According to r2SCAN+rVV10, Ge2S6Sn (space group C2/c) has an electron effective mass of 0.59 m_e. At the r2SCAN+U level, Cr2CuFeO7 (space group P1) shows an electron effective mass of 3.10 m_e. According to r2SCAN+U, Ce4WO10 (space group I4/m) has an electron effective mass of 17.00 m_e. At the r2SCAN level, YVPt2Sn2 (space group Pmn21) shows an electron effective mass of 1.40 m_e. According to r2SCAN+U+rVV10, RbKV2Cl8 (space group R-3) has an electron effective mass of 16.00 m_e. According to r2SCAN, Be4HfOs (space group F-43m) has an electron effective mass of 0.22 m_e. According to r2SCAN, InK3O6Tl2 (space group C2/m) has an electron effective mass of 0.34 m_e. According to r2SCAN, CuLa2O6Pt (space group P2_1/c) has an electron effective mass of 2.60 m_e. According to r2SCAN+rVV10, GeLiN (space group P6_3mc) has an electron effective mass of 0.52 m_e. According to r2SCAN+U, ordered inverse spinel Mn2O4Ti has an electron effective mass of 3.90 m_e. According to r2SCAN, Cd2O4RaRb2 (space group C2/m) has an electron effective mass of 0.42 m_e. According to r2SCAN, AgAsO6Sb (space group C2/c) has an electron effective mass of 3.00 m_e.